First-principles data

[HSE06] wolframite InTaO₄ (space group No. 13): calculated smallest direct band-gap energy Eg,dir = 5.50 eV
[r2SCAN+rVV10] ScPS₄ (space group No. 12): magnetization M = 0.00 μ_B/atom
[r2SCAN+rVV10] LaCoSb2 (space group P4/nmm): formation enthalpy = -0.74 eV per atom
[HSE06] Na₂GeS₃ (space group No. 36): calculated band gap = 3.62 eV
[PBE] BaCuP(101̄2) surface (space group No. 194): WF = 2.71 eV
[r2SCAN] LuFe2Si2 (space group I4/mmm): calculated band gap = 0.00 eV
[PET-OMat, on slabs that it relaxed and DFT didn't] MgRhP (space group No. 62), face: (1 1 2): area-weighted surface energy ⟨γ⟩ from the Wulff construction (MLIP-relaxed slabs, no DFT relaxation) = 0.87 J m⁻², fraction of the equilibrium crystal shape covered by its dominant {hkl} family, from slabs relaxed only with a machine-learning potential = 41 %, flatness of the Wulff polyhedron from surface slabs optimised solely by an ML potential = 1.02, elongation ratio of the Wulff construction (ML-potential-relaxed slabs, no DFT relaxation) = 1.04, equilibrium morphology sphericity from slabs optimized solely with a machine learning force field = 0.95, {112} area fraction of the Wulff shape (slabs relaxed by MLIP only) = 41 %
[PBE] Cu Σ5(210) grain boundary co-doped with Ca and S: work per unit area to separate the interface into two free surfaces = 1.45 J m⁻², GB segregation energy = -1.78 eV per solute, strengthening/embrittling energy (positive if embrittling) = 0.783 eV per solute